Simulation summary

formula	symmetry	theory	result
Ba2MgSeO6	No. 225	DFT (PBEsol)	V/N 12 A^3/atom
ErSH	No. 187	PBEsol+SOC	DOS near EF (about ±0.2 eV) 1.992 states/eV per atom; maximum atom-resolved spin moment 2.620 Bohr magnetons; max. abs. orbital moment on a single atom 3.353 Bohr magnetons